According to r2SCAN + SOC, hole carriers in alpha-UO2(OH)2 has a thermopower S with 1e+18 carriers/cm³ at 900 K of 790 uV/K, a thermopower S with 1e+19 carriers/cm³ at 900 K of 591 uV/K, a thermopower S with 1e+20 carriers/cm³ at 900 K of 395 uV/K and a thermopower S with 1e+21 carriers/cm³ at 900 K of 211 uV/K.
According to r2SCAN, RbPdF3 [Pm-3m] has a maximum phonon wavenumber of 488 cm^-1, an ωLO,max at Γ of 488 cm^-1, an arithmetic mean of the phonon frequencies of 191 cm^-1, a Debye temperature θD from the average phonon frequency of 366 K, a largest gap in the phonon spectrum of 103 cm^-1 and an E_ZPE of 35.5 meV/atom.
At the r2SCAN level, Ho2O2(SO4) [No. 15] (for T = 600 K) shows a κL,a of 1.4 W m⁻¹ K⁻¹, a κL,b of 2.9 W m⁻¹ K⁻¹ and a c-axis phonon thermal conductivity kph of 2.6 W m⁻¹ K⁻¹.
At the r2SCAN level, Ti2Nb2C3 [No. 12] shows a pressure derivative of the highest mode frequency of 3.5 cm-1/GPa, a Grüneisen parameter of the highest-frequency mode of 1.12, a min. Grüneisen γ (modes ≥ 50 cm-1) of 0.59 and a bulk modulus B of 216 GPa.